At the PBEsol+D4+SOC level, Sr2SeF2 in I4/mmm, no. 139 (remark: doubtful) shows a hole mass (harmonic mean over directions) of 0.691 m_e.

At the r2SCAN level, Ca2TiPbO6 in Fm-3m, no. 225 (remark: doubtful) shows a hole mass (harmonic mean over directions) of 1.174 m_e.

At the r²SCAN+rVV10 level, Sn3Pb5O12 in P1, no. 1 (remark: doubtful) shows a hole mass (harmonic mean over directions) of 1.935 m_e.

At the OFR2 level, Cs2TaOI4Br in I4mm, no. 107 (remark: doubtful) shows a hole mass (harmonic mean over directions) of 0.755 m_e.

According to LDA, Zn5S3SeTe in Imm2, no. 44 (remark: doubtful) has a hole mass (harmonic mean over directions) of 0.458 m_e.

According to r2SCAN, CsLiSe in P-6m2, no. 187 (remark: doubtful) has a hole mass (harmonic mean over directions) of 1.199 m_e.

According to EV93, Ti2Pt2GeC in R3m, no. 160 has a hole mass (harmonic mean over directions) of 0.521 m_e.

According to r²SCAN+D3(BJ)-ATM, Ga6PAs5 in C222, no. 21 has a hole mass (harmonic mean over directions) of 0.145 m_e.

At the optB88-vdW level, Na2Ga2Se3Te in C2, no. 5 shows a hole mass (harmonic mean over directions) of 0.451 m_e.

According to SCAN, Ag2AuTeSe3Br in Cm (remark: doubtful) has a hole mass (harmonic mean over directions) of 0.241 m_e.

At the PBEsol level, YInSc2Ga2N6 in Cm, no. 8 shows a hole mass (harmonic mean over directions) of 1.514 m_e, a shear modulus (Hill average) of 78.74 GPa, a Young's modulus (Hill average) of 197.4 GPa, a Poisson's ratio (Hill average) of 0.254 and a longitudinal speed of sound in a polycrystal of 6.386 km/s.

According to r2SCAN, CdHgZn2Te3Se in Cm, no. 8 has a hole mass (harmonic mean over directions) of 0.161 m_e, a highest zone-centre vibration of the computed cell of 181.9 cm⁻¹ and an energy of mixing from CdHgZn2Se4 and CdHgZn2Te4 in the P-42m structure of 12.61 meV/atom.